Computed values

Calculations on MgZn4S3Se2 [R3m] with DFT-HSE06 yield a theoretical direct band gap of 2.616 eV.

Calculations on IrTaSi [F-43m, No. 216] ((001) plane strained biaxially by -1.5%) with evGW0@r2SCAN yield a theoretical direct band gap of 1.976 eV.

With DFT-PBEsol, we obtain for ordered AlP0.5Sb0.5 [P3m1, No. 156] a theoretical direct band gap of 0.229 eV.

Calculations on GaRbC2O6 [R-3, No. 148] with DFT-r2SCAN yield a theoretical direct band gap of 5.263 eV.

With DFT-HSE06, we obtain for ordered Cd0.5Zn0.5Te [R3m, No. 160] a theoretical direct band gap of 1.653 eV.

Calculations on ScMgNO [Pmma, No. 51] with DFT-PBEsol yield a theoretical direct band gap of 2.070 eV.

Calculations on Bi4As2Se3 [P-3m1, No. 164] (under uniaxial strain of -2% in the [1-100] direction) with HSE06+D3 yield a theoretical direct band gap of 0.809 eV, an energy difference ΔE with respect to the unstrained lattice of 3.081 meV/atom and an applied uniaxial stress (σ > 0 for tension) of -1.685 GPa.

Calculations on InGa2P3 [I-4m2] (-3% biaxial strain in the (001) plane) with HSEsol yield a theoretical direct band gap of 2.129 eV.

Calculations on TlAl2Ir3Mn3Ta3 [Imm2, No. 44] ((001) plane strained biaxially by -0.75%) with DFT-HSE06 yield a theoretical direct band gap of 1.450 eV, an energy difference ΔE with respect to the unstrained lattice of 2.159 meV/atom and a mean in-plane stress (negative in compression) of -3.163 GPa.

With M06-2X, we obtain for AgScTe2 [P-4m2] a theoretical direct band gap of 5.091 eV.

Calculations on CsBrF6 [R-3m, No. 166] with DD-RSH-CAM yield a theoretical direct band gap of 7.860 eV.

With DFT-HSE06, we obtain for Ba3AlO4F [I4/mcm] a theoretical direct band gap of 5.485 eV.